Simulation summary

Crystal  System  Theory  Remark  ν‡ (magnitude of the imaginary frequency, fixed slab) [cm^-1]  ZPE difference between transition state and initial state [eV]
reaction Rh(acac)2* → Rh(acac)* + acac* on Al/Rh-terminated RhAl(110)  acac: acetylacetonate  rev-vdW-DF2  the barrier may be too low, as DFT didn't follow the whole path; the barrier may be far too high, as the path may not begin at the reactant's lowest pose  97  0.00